{"formula": "Ca4In2N", "sg": "I41/amd", "case": "r2SCAN structure", "xc": "r2SCAN", "average carrier speed at the Fermi level [×10⁵ m/s]": 5.02}
{"formula": "Mg-doped monoclinic ZrO2 (P21/c) with Mg on 3.12% of cation sites and charge-compensating vacancies on 1.56% of O sites", "case": "epitaxially strained to the (001) plane of the polar phase at -3% biaxial strain, in its own lowest-energy orientation, single Zr31MgO63 SQS", "xc": "r2SCAN+rVV10", "density (ρ) [g/cm3]": 5.953, "effective phonon frequency of the polar modes [1/cm]": 375}
{"formula": "reaction 2 NH* → NH2* + N* on Hf/N-terminated HfN(100)", "xc": "RPBE//rev-vdW-DF2", "remark": "the program warned about an electronic state; a lower minimum lies just before the saddle", "energy barrier measured from the isolated adsorbed reactants [eV]": 1.11}
{"formula": "the gas-phase dissociative electron attachment e⁻ + SnMe2(iPr) → SnMe(iPr)⁻ + CH3", "xc": "B2GP-PLYP-D3(BJ)//ωB97X-D3(BJ)", "remark": "not checked against measurements", "minimum energy thermochemically required for the reaction at 0 K [eV]": 0.81}
{"formula": "the gas-phase ion-pair formation e⁻ + CFCl → CCl⁺ + F⁻ + e⁻", "xc": "r2SCAN-D4//ωB97X-D3(BJ)", "remark": "not checked against measurements", "minimum energy thermochemically required for the reaction at 0 K [eV]": 10.75}
{"formula": "organosilica glass (SiCOH) with Si:CH3 = 3:2 (model composition Si27C18O45H54)", "case": "one Ar atom, at the limiting aperture of a single model cell, centered 1.54 Å from the closest atom of the undeformed glass, with a nearest contact of 2.60 Å from diffusant Ar to network H", "xc": "PBE0-D3(BJ) on r2SCAN+rVV10 geometries", "remark": "not checked against measurements; the glass is a bond-switching model", "permeation barrier (highest point on the lowest-barrier path through the glass, relative to the free gas) [eV]": 0.33, "percolation barrier for diffusion through the glass, measured from the deepest site [eV]": 0.53}
{"formula": "gas-phase dissociative electron attachment e⁻ + Mg(OH)(OEt) → Mg(OEt)⁻ + OH", "xc": "r2SCAN-D4//ωB97X-D3(BJ)", "remark": "not checked against measurements", "minimum energy thermochemically required for the reaction at 0 K [eV]": 3.33}
{"formula": "polar orthorhombic (Pca21) Hf0.5Zr0.5O2 with Mg on 3.12% of the cation sites and compensating vacancies on 1.56% of the O sites", "case": "(111) film at 0% biaxial strain, one quasi-random Zr16Hf15MgO63 cell", "xc": "PBEsol", "remark": "not checked against measurements", "orientationally averaged static dielectric constant, clamped cell": 24.3, "out-of-plane static dielectric constant at fixed strain": 24.5, "average high-frequency dielectric constant ε∞": 5.25, "κ along the long axis a (static, fixed strain)": 21.1, "static relative permittivity εr along the b axis at constant strain": 26.2, "static dielectric tensor component ε33 at fixed strain, with 3 along the polar axis c": 25.5}
{"formula": "aqueous conversion of [TaO(C2H4NO2)(OH)3]⁻ (distorted octahedral, singlet, ligand bound by 1 amine N and 1 carboxyl O) to [TaO(C2H5NO2)(OH)4]⁻ (octahedral, singlet, ligand bound by 1 carboxyl O, protonated at amine N)", "case": "balanced by liquid water; ligand, in any protonation state: glycinate", "xc": "PBE0-D3(BJ)/SMD//B3LYP-D4 with no outer waters", "remark": "not checked against measurements", "standard Gibbs energy change at 25 °C [kJ mol⁻¹]": 26.9}
{"formula": "HCN adsorbed on the Si-terminated TiSi(210) surface (b < c < a)", "xc": "rev-vdW-DF2", "remark": "this method missed its lab check on binding energies", "G_ads (harmonic), 10 Pa, 200 °C [eV]": -0.56, "G_ads (harmonic), 10 Pa, 300 °C [eV]": -0.30, "G_ads (harmonic), 10 Pa, 400 °C [eV]": -0.04}
{"formula": "H2S* on m-HfO2(001) fluorinated with 7.6 bridging F per nm²", "case": "molecularly adsorbed at 0.95 per nm²", "xc": "RPA@PBEsol//r2SCAN+rVV10", "remark": "not checked against measurements; one of several forms of this termination; the surface is metastable, as it has a lower form", "adsorption energy, defined as E(adsorbate/surface) − E(surface) − E(free adsorbate) [eV]": -0.80}
{"formula": "amorphous Al2O3 with 7.2 OH per nm²", "case": "reaction [C6H6N]* + Ru(tmm)(CO)3 → [C6H6N]Ru(tmm)(CO)2* + CO (Ru(tmm)(CO)3 = tricarbonyl(trimethylenemethane)ruthenium) at a full inhibitor layer of aniline (bound by aniline + OH* → C6H6N* + H2O; 4.5 per nm²), less one molecule per cell,, 1.11 nm² cell, gas at 10 Pa", "xc": "transition-state theory on HSE06-D3(BJ)//r2SCAN+rVV10", "remark": "not checked against measurements; an unconfirmed saddle; one patch of a glass that a learned potential made; the slab has a lower form; with estimated vibrations", "Arrhenius activation energy for reaction from the adsorbed state (250 °C) [eV]": 1.72, "log10 of the surface reaction rate constant relative to the adsorbed state, k in s⁻¹, T = 250 °C": -4.6, "log10 of the reverse rate constant in s⁻¹ at 250 °C": 9.3, "log10 of the fraction of impinging molecules that react at 250 °C": -18.1}